| Crystal | Symmetry | Functional | Formation energy [eV/atom] |
|---|---|---|---|
| ZrTiNb2N4 | R3m | r²SCAN | -1.56 |
| LuTeF | R-3m | WC | -2.49 |